Simulation summary

Nb4IrPd3Si4 [Pm], neutral Si vacancy (site 4 of 4), 24-atom cell, from the pure elements by mBEEF (remark: doubtful: it includes the strain energy of another functional's geometry) => ΔE$_f$ 3.1 eV
Sn$_4$SeTe$_3$ [#13], neutral point defect Sn$_{\mathrm{Se}}$, periodic cell with 32 atoms by LDA (remark: doubtful: the cells may differ in a second way, such as a distortion that only some of them made, so their differences needn't come from the stated change) => calculated electronic gap between occupied and empty levels 0.000 eV
AuAsTe [Pca21], neutral Te vacancy, 24-atom cell, from the pure elements by r²SCAN+D3(BJ) => ΔE$_f$ 2.4 eV
α′-AlH$_3$, neutral point defect V$_{\mathrm{H}}$ (site 2 of 4), periodic cell with 72 atoms by PBEsol+D3(BJ) => net spin magnetisation per cell 1 Bohr magnetons, highest spin moment of any atom 0.079 Bohr magnetons
Zr8PdPt7Sn2Ge2Si4 [Cm] by HSE06 => calculated band gap E$_g$ 1.4 eV
MgBePbGeP$_4$ [#82] by M05 => calculated band gap E$_g$ 2.0 eV
Ge$_3$PO$_4$F$_3$ [#1], neutral point defect F$_{\mathrm{i}}$, periodic cell with 33 atoms by PBEsol+D3(BJ) => net spin magnetisation per cell 1 Bohr magnetons, highest spin moment of any atom 0.363 Bohr magnetons
NbWMo$_2$Se$_8$ [#44], neutral point defect Mo$_{\mathrm{Se}}$ (site 4 of 4), periodic cell with 24 atoms by HLE17 => D(E) averaged from about 0.4 eV below to about 0.4 eV above E$_F$ 0.217 states/eV per atom
CeOBiS$_2$ [#129], (100) facet, thickness t = 8.1 Å by PBEsol => D(E) averaged from about 0.2 eV below to about 0.2 eV above E$_F$ 1.681 states/eV per atom, spin polarization near the Fermi level 81.54 %, highest spin moment of any atom 0.581 Bohr magnetons
CrB-type VB, (100) facet, thickness t = 6.0 Å by PET-OMAD-S (machine-learned potential) => specific surface energy 4.3 J/m²
Cd$_5$S$_3$Se$_2$ [#8], (010) facet, thickness t = 6.3 Å by optB88-vdW => electron affinity (EA) 4.1 eV
Cs$_2$AuCuSe$_2$ [#12], neutral point defect Au$_{\mathrm{Cs}}$, periodic cell with 36 atoms by HSE06 => calculated widest band gap in the vicinity of the Fermi level 2.529 eV, calculated electronic gap between occupied and empty levels 2.529 eV